Computed values

crystal & space group & method & result \\
\hline
Sc₄GaGe₃O₄ & P3m1, #156 & r²SCAN & density ρ 4.82 g/cm^3; energy relative to competing phases 164 meV/atom; E_coh 5.68 eV/atom; DOS(E_F) 0.14 per eV per atom \\
Dy2PS & R-3m & r²SCAN & density ρ 7.37 g/cm^3; energy relative to competing phases -6 meV/atom; DOS(E_F) 0.30 per eV per atom \\